We ran r2SCAN on Zr$_{4}$Sc$_{2}$C$_{3}$ in C2/m and found that its wavenumber of the lowest-lying optical phonon at the Brillouin zone centre (negative if imaginary) is 151.7 1/cm.